MgPd14Sb (P4/mmm); r2SCAN meta-GGA; mean Mg Bader volume: 5.4 Å³; mean Pd Bader volume: 15.9 Å³; mean Sb Bader volume: 16.1 Å³
AgMo2O2(PO4)(P2O7) (P21/c); r2SCAN+U; rate of change of the band gap with pressure: -7.5 meV/GPa; computed bandgap volume deformation potential α_V: 0.44 eV; computed change in the smallest direct energy gap per unit volumetric strain: -1.63 eV; d ln M/d ln V: 0.07; hydrostatic bulk modulus: 59.3 GPa
La4GaTeS2 (P2/m); r2SCAN+rVV10; N(E_F) with SOC: 0.53 per eV per atom
MnGeTeO6 (P-31c); r2SCAN+U; largest sphere-integrated spin magnetisation: 4.35 μ_B; average spin splitting in the highest 1 eV of occupied states: 0.004 eV; average spin splitting within 1 eV above the conduction band minimum: 0.004 eV; energy by which the best altermagnetic configuration is favored over the best non-altermagnetic one: 0.7 meV per magnetic atom
Rb2Y2SeS3 (P3m1); r2SCAN+rVV10; electron effective mass for density of states calculations: 1.4 m_0; conduction band effective density of states N_c at room temperature: 4e+19 cm^-3; spacing of the two lowest CBs: 0.23 eV; hole eff. mass: 0.98 m_0; effective hole mass for density of states calculations: 2.3 m_0; N_v at room temperature: 8.9e+19 cm^-3
LaMgSi (P4/nmm); r2SCAN meta-GGA; magnetization M: 0.27 μB/atom
BaCuV2O7 (Pnma); HSE06 hybrid DFT; computed lowest direct bandgap: 3.97 eV
CeHfF7 (P21); HSE06 hybrid DFT; computed E_gap: 4.80 eV